{"compound": "Mo2Al3", "space_group": "C2/m", "method": "PBEsol+DMFT", "theoretical band gap [eV]": 0.00}
{"compound": "ordered Ga0.25Al0.75As", "space_group": "P3m1", "method": "rev-vdW-DF2", "theoretical band gap [eV]": 0.97, "experimental value": "Ga0.25Al0.75As (alloy, F-43m): band gap 2.0 eV (300 K, indirect, Schottky barrier photoresponse)"}
{"compound": "BaLu3", "space_group": "P4/mmm", "system": "same cell size and shape as BaLa3", "method": "hybrid DFT (HSE06)", "theoretical band gap [eV]": 0.00}
{"compound": "Ga3Al3P2Sb4", "space_group": "P3m1", "system": "uniaxial strain ∥ [11-20]: -0.75%", "method": "DFT-LDA", "theoretical band gap [eV]": 0.00}
{"compound": "Rb3Al2GaBi3H3", "space_group": "R3", "system": "+3% [1-100] uniaxial strain, lateral dimensions fixed", "method": "DFT (PBEsol)", "remark": "doubtful: the gap is so narrow that the bands may be crossed or inverted", "theoretical band gap [eV]": 0.13}
{"compound": "MoSi2-type Cr2Al", "method": "hybrid DFT (HSE06)", "theoretical band gap [eV]": 0.00}
{"compound": "SnTeS4", "space_group": "P2/m", "method": "DD-RSH-CAM", "theoretical band gap [eV]": 1.37}
{"compound": "Fr2RhF5", "space_group": "P4/mmm", "system": "-3% biaxial (001) strain at constant perpendicular cell length", "method": "DFT (r2SCAN)", "theoretical band gap [eV]": 0.62}
{"compound": "AlN", "space_group": "P42/mnm", "method": "DD-RSH-CAM", "theoretical band gap [eV]": 6.03, "experimental value": "AlN (wurtzite, P63mc): band gap 6.2 eV (300 K, direct)"}
{"compound": "Ca4ClF7", "space_group": "Pm", "method": "DD-PBE0", "theoretical band gap [eV]": 9.94}
{"compound": "LuAgSSe", "space_group": "R-3m", "method": "hybrid DFT (HSE06)", "theoretical band gap [eV]": 2.29}
{"compound": "ordered Mg0.25Cd0.75O", "space_group": "P-43m", "method": "DFT (r2SCAN)", "theoretical band gap [eV]": 0.83}
{"compound": "Pd2PtSn", "space_group": "P4/mmm", "system": "-4.5% biaxial strain in the (001) plane", "method": "LAK", "theoretical band gap [eV]": 0.00}
{"compound": "Li2SrO2", "space_group": "P-3m1", "method": "DFT (r2SCAN)", "theoretical band gap [eV]": 4.74}
{"compound": "Ba2H2AtCl", "space_group": "P4mm", "method": "SCAN+rVV10", "theoretical band gap [eV]": 3.62}
{"compound": "Ti3AlC", "space_group": "Pm-3m", "system": "uniaxial strain ∥ [110]: +0.75%", "method": "hybrid DFT (HSE06)", "theoretical band gap [eV]": 0.00}